Migration of the Cr interstitial in wurtzite BeO (path: the lowest for long-range travel within one plane, charge +3) was studied in r²SCAN (remark: a rival form or path lies close; the supercell may bias an open shell's anisotropy; not checked against measurements), where its strain derivative of the migration barrier for biaxial strain in the (001) plane (tensile positive) equals 26 meV/%, its lower limit over orientations of the slope of hopping barrier versus tensile strain, uniaxial loading along [100] equals -28 meV/% and its max. dE_m/dε over orientations (uniaxial stress ∥ [100], tensile ε > 0) equals 32 meV/%. Within r²SCAN, Co migration by the interstitial mechanism in monoclinic ZrO2 (space group P21/c) (path: the lowest for long-range travel along one line, charge +2) (remark: a change of spin could lower the barrier; a rival form or path lies close; the supercell may bias an open shell's anisotropy; not checked against measurements) is found to have a strain derivative of the migration barrier for biaxial strain in the (001) plane (tensile positive) of -95 meV/% and a strain coefficient of the migration energy under uniaxial tension along [100] of 12 meV/%. Migration of the N interstitial in α-CaF2 (path: the lowest for long-range travel, charge -1) was studied in PBEsol (remark: a rival form or path lies close; the supercell may bias an open shell's anisotropy; not checked against measurements), where its biaxial strain sensitivity of the activation energy for migration, (001) plane, tension positive, signed minimum over orientations equals -53 meV/%, its maximum ∂Em/∂ε_biax over orientations, (001) plane, tensile strain positive equals -40 meV/%, its lower limit over orientations of the slope of hopping barrier versus tensile strain, uniaxial loading along [110] equals -28 meV/% and its max. dE_m/dε over orientations (uniaxial stress ∥ [110], tensile ε > 0) equals 4 meV/%. Migration of the W interstitial in zircon (ZrSiO4) (path: the lowest for long-range travel along one line, charge +2) was studied in r²SCAN (remark: a change of spin could lower the barrier; the supercell may bias an open shell's anisotropy; not checked against measurements), where its strain derivative of the migration barrier for biaxial strain in the (001) plane (tensile positive) equals -151 meV/%, its lower limit over orientations of the slope of hopping barrier versus tensile strain, uniaxial loading along [100] equals -79 meV/% and its max. dE_m/dε over orientations (uniaxial stress ∥ [100], tensile ε > 0) equals -65 meV/%. Ru migration by the interstitial mechanism in HfSiO4 (space group I41/amd) (path: the lowest for long-range travel along one line, charge +2) was studied in PBEsol (remark: a change of spin could lower the barrier; the supercell may bias an open shell's anisotropy; not checked against measurements), where its strain derivative of the migration barrier for biaxial strain in the (001) plane (tensile positive) equals -239 meV/% and its strain coefficient of the migration energy under uniaxial tension along [100] equals -113 meV/%.